- Si5Ge (P3m1): DFT (r2SCAN) mass density 2.871 g cm⁻³, average distance from each atom to its closest neighbor 2.362 Å, mean nearest-neighbour (NN) distance of germanium for a coordination number of 4 2.387 Å
- NaInSnO4 (I-4): DFT-LDA (remark: doubtful: it includes the strain energy of another functional's geometry) formation energy from the elements -1.7 eV/atom